formula  space group  method  static dielectric constant
hexagonal YNb$_{3}$O$_{6}$  P6$_{3}$22  DFT-r2SCAN  12.5
tetragonal BeSiP$_{2}$  P$\bar{4}$m2  DFT-r2SCAN  9.8